Calculated properties

Task: estimate the r2SCAN result for LaNi9Ge2 in I41/amd.
Answer: ρλ figure of merit along the worst transport axis 27.9 ×10⁻¹⁶ Ω m²

Q: What does r2SCAN give for SrY3Ru in P63/mmc?
A: The ρλ figure of merit along the worst transport axis is 53.1 ×10⁻¹⁶ Ω m² and the degree of transport spin polarisation is -20 %.

Task: estimate the r2SCAN result for intermetallic NaHg6Tl in P4/mmm.
Answer: ρλ figure of merit along the worst transport axis 21.5 ×10⁻¹⁶ Ω m²

Q: What does r2SCAN give for ordered Hf0.75Ti0.25Cr2 in P3m1?
A: The ρλ figure of merit along the worst transport axis is 21.7 ×10⁻¹⁶ Ω m².